| Compound | Space group | Case | Method | Remark | Result |
|---|---|---|---|---|---|
| Ta₃W₃C₂N₄ | #156 | vanadium at the W position (site 2 of 3), 16.7% V doping | rMGGAC | - | electronic density of states near the Fermi level (within about 0.4 eV) 0.198 states/eV per atom |
| HgZn₃O₄ | #31 | N at the O position (N_O) (site 2 of 3), on 1 of 16 sublattice sites | DFT-r2SCAN | - | unit cell dimension a 6.699 Å; lattice parameter b 5.744 Å; unit-cell parameter c 5.421 Å; average distance from the dopant site to its 3 nearest neighbors 1.967 Å; per-atom volume change ΔV/V0 -0.077 % |
| anatase-type ZrO₂(110) surface | - | d_slab = 4.2 Å | DFT (LDA) | - | IP 5.64 eV |
| MgPb₂Sn₂S₅ | #160 | Se at the S position (Se_S) (site 3 of 5), on 1 of 15 sublattice sites | DFT-HSE06 | - | theoretical widest band gap in the vicinity of the Fermi level 0.331 eV; theoretical ε(lowest unoccupied) − ε(highest occupied) 0.331 eV |
| VGe₂ | #180 | - | DFT (LDA) | - | electronic density of states near the Fermi level (within about 0.4 eV) 0.530 states/eV per atom |
| Ba₂SrB₂O₆ | #12 | neutral vacancy on the B sublattice (V_B), vs. pure elements, 33 atoms/cell | r²SCAN+rVV10 | - | formation energy 10.98 eV |
| GaI₂(100) surface | #5 | d_slab = 8.2 Å | r²SCAN+rVV10 | - | IP 6.57 eV |
| Sc₃Pd₂In₃ | #189 | neutral vacancy on the Pd sublattice (V_Pd), vs. pure elements, 24 atoms/cell | DFT-r2SCAN | - | formation energy 2.08 eV |
| SrZrPI | R3m | - | DFT-PBEsol | - | mean atomic volume 26.3 Å3/atom |
| Hf₃Nb₃TiC₇ | #8 | neutral vacancy on the Nb sublattice (V_Nb) (site 2 of 3), vs. pure elements, 42 atoms/cell | DFT-HSE06 | doubtful: it includes the strain energy of another functional's geometry | formation energy 6.94 eV |
| Zr₃Ti₃GaSb₂ | #189 | - | r²SCAN+SOC | - | electronic density of states near the Fermi level (within about 0.4 eV) 0.506 states/eV per atom |
| Ba4As | I4/m | neutral Ba interstitial, 25-atom cell | SOGGA11 | - | electronic density of states near the Fermi level (within about 0.4 eV) 1.054 states/eV per atom |
| HfTiVS₄Te₂ | #8 | - | MS-PBEl | - | electronic density of states near the Fermi level (within about 0.4 eV) 0.288 states/eV per atom; spin polarization ratio near the Fermi energy 34.24 %; max. atomic spin moment ms 1.697 μ_B |
| Ba₆Sr₈Ni | #148 | - | DFT-r2SCAN | - | unit cell dimension a 11.68 Å; unit-cell parameter c 21.52 Å; ρ 3.102 g/cc; ⟨dNN⟩ 3.697 Å; closest atom–atom distance 2.971 Å |
| Pd2AuAl | P4/mmm | Cd substituting for Pd, 1 in 16 | PET-MAD-S 1.6 (machine-learned potential) | - | ΔE_sub 1.00 eV |
| Ti₂TaNb₃Mo₁₀ | #47 | - | DFT-PBEsol | - | formation energy from the elements -0.12 eV/atom |
| layered perovskite K₂ZnF₄(001) surface | - | d_slab = 13.0 Å | r²SCAN+D3(BJ) | - | IP 5.53 eV |
| Ba2YInAg2S2Se4 | C2/m | - | DFT-r2SCAN | - | directionally averaged hole effective mass (harmonic mean) 0.528 m_0 |
| Mg3Cd5Te8 | Pm | neutral Mg vacancy (site 1 of 3), 32-atom cell | TM | doubtful: the moment doesn't fit the electron count, so bands are partly filled on this k-mesh | net spin magnetisation per cell 1.9 μ_B; max. atomic spin moment ms 0.274 μ_B |
| NbS2 | P-6m2 | sheet, 1 layer | r²SCAN+D3(BJ) | - | formation energy from the elements -1.19 eV/atom |
| ZnInPS | R3m | (11-20) surface, 16.0 Å film | vdW-DF2 | - | EA 4.59 eV |
| Ti3Te | - | (111) film, about 7 Å thick, with Hf for the outermost Ti | MS1 | - | vacuum work function 3.95 eV |
| BaTa2O6 | C2/m | Mo substituting for Ta, 1 in 12 | DFT-r2SCAN | doubtful: two programs disagree under PBEsol | max. atomic spin moment ms 0.500 μ_B |
| ScTiHf₂Pd₁₂ | #139 | - | vdW-DF2 | - | electronic density of states near the Fermi level (within about 0.4 eV) 0.186 states/eV per atom |